orthorhombic SrGdAuSe3 [#63]
functional: r2SCAN+rVV10
field gradient Vzz (Au): 9.81 ×10²¹ V/m²
field gradient's asymmetry (Au): 0.85
quadrupole coupling size (Au): 130 MHz
highest NQR line (Au): 72.3 MHz

monoclinic Co3TeO8 [#12]
functional: r2SCAN+U+rVV10
nearest neighbours (Co–O): 1.84 Å
nearest neighbours (Te–O): 1.93 Å